Computed values

Q: What does r²SCAN give for the Li3Ba2TaN4(100) surface (C2/c)?
A: The surface formation energy is 0.9 J m-2.

Q: What does the study of adsorption in HSE06 (starting from r²SCAN's structures) give for the Hf3Mo2N3(001) surface (I4/mmm)?
A: The E_ads(O) from HSE06 is -0.705 eV.

Q: What does r²SCAN give for SmRhBi (Pnma)?
A: The G is 33 GPa and the Young's modulus is 90 GPa.

Q: What does HSE06 give for Ba3MgTa2O9 (P63/mmc)?
A: The ΔEf is -3.1 eV/atom.

Task: estimate the r²SCAN result for Ni2Si3 (P-3m1).
Answer: magnetization M 0.0 μB per atom

Task: estimate the r²SCAN+rVV10 result for Tl3Te2S4 (C2/c).
Answer: mass per unit volume 6.46 g cm⁻³, energy relative to competing phases 46 meV per atom, cohesive energy (E_coh) 2.91 eV/atom and N(EF) 0.03 per eV per atom

Task: estimate the GGA-PBEsol result for Ti2NbSn (Fm-3m).
Answer: mass per unit volume 7.37 g cm⁻³, energy relative to competing phases 65 meV per atom and N(EF) 0.82 per eV per atom

Q: What does GGA-PBEsol give for the Zr2Ni3Si(10-11) surface (P63/mmc) (treated as non-magnetic)?
A: The surface formation energy is 2.3 J m-2.